DFT results

When the As_Sn defect in SnIn3Au2 (space group R3m) (1 out of 4) is calculated with r2SCAN meta-GGA, the lattice constant a is 4.651 Å, the lattice constant c is 22.88 Å, the mean distance from the doped site to its 4 nearest neighbours is 2.834 Å and the change in volume per atom is -1.249 %.

When the Ga_Ge defect in AgLiBaGeSe4 (space group I-4) (1 out of 4) is calculated with r2SCAN meta-GGA, the lattice constant a is 7.078 Å, the lattice constant c is 8.358 Å, the mean distance from the doped site to its 4 nearest neighbours is 2.398 Å and the change in volume per atom is -0.617 %.

When a (10-10)-cut slab of Li2Ca (slab thickness of about 11 Å) is calculated with DFT (PBEsol), the lattice constant a is 6.129 Å, the lattice constant b is 10.01 Å, the mean distance to the nearest neighbour is 3.171 Å and the height between the outermost atoms is 8.773 Å.

When AlCuSe2 (space group Amm2) is calculated with rev-vdW-DF2, the lattice constant a is 3.555 Å, the lattice constant b is 3.531 Å, the lattice constant c is 12.99 Å, the density is 5.059 g/cm³, the mean distance to the nearest neighbour is 2.496 Å and the mean spacing of the layers is 6.497 Å. In the lab, AlCuSe2 (chalcopyrite, I-42d) shows a density of 4.7 g/cm³.